RPBE predicts that Pb/Rh(110) (single adatom) (remark: the same calculation in r2SCAN+rVV10 missed its lab check on metal adatoms) has an adsorption energy relative to the free atom (negative = bound) of -4.175 eV.

r2SCAN+rVV10 gives an individual N atom on an uncovered NiAl(110) substrate (remark: not checked against measurements) an adsorption energy relative to the free atom (negative = bound) of -5.338 eV.

PBEsol predicts that an individual Mg atom on an uncovered GaN(101̄0) substrate (remark: the same calculation in r2SCAN+rVV10 missed its lab check on metal adatoms; the adatom is metastable, as it's lower once it enters or rearranges the surface) has an adsorption energy relative to the free atom (negative = bound) of -1.656 eV.

PBEsol predicts that Ge/Pd(111) (single adatom) (remark: not checked against measurements) has an adsorption energy relative to the free atom (negative = bound) of -5.775 eV.